Simulation summary

[HSE06@PBE] Bi2InSbTe6, neutral point defect Sb(Bi) (site 1 of 2) in a sheet, 20-atom cell (remark: doubtful): ionization potential = 5.39 eV
[HSE06@PBE] alpha-cristobalite SiO2 [P41212], (001) surface, 5.3 Å film: ionization potential = 9.08 eV [experimental value: SiO2 (amorphous): ionisation energy = 9.4 eV]
[DFT-HSE06] ZrS2, point defect Se(S) in a sheet, 1 in 24: ionization potential = 6.91 eV
[DFT (LDA)] InGaN2 [Pmc2_1, orthorhombic], (0 1 0) surface, 11.8 Å film: ionization potential = 5.46 eV
[rev-vdW-DF2] Ge2SeTe [P21/m], sheet, 2 layers (remark: doubtful: the cells may differ in a second way, such as a distortion that only some of them made, so their differences needn't come from the stated change): ionization potential = 4.45 eV
[DFT (LDA)] Si2CO2 [I-4m2, tetragonal], two-dimensional (2D) nanosheet, 1 layer: ionization potential = 7.62 eV
[MS2] InGaTe2, two-dimensional (2D) nanosheet: ionization potential = 5.54 eV
[rev-vdW-DF2] rhombohedral Al4C3 [R-3m, rhombohedral], (11-20) surface, 5.0 Å film: ionization potential = 4.84 eV
[DFT (LDA)] zincblende SiGe, (1 1 0) surface, 11.9 Å film, hydrogen-capped: ionization potential = 4.26 eV
[HSE06+D3(BJ)-ATM] Sc3InN4 [P4/mmm], (110) surface, 11.4 Å film: ionization potential = 4.41 eV
[DFT (LDA)] AlBAs2 [R3m, rhombohedral], (11-20) surface, 5.5 Å film: ionization potential = 4.48 eV
[DFT-PBEsol] orthorhombic NaO4Cl [Cmcm, orthorhombic], (0 0 1) surface, 3.6 Å film: ionization potential = 7.42 eV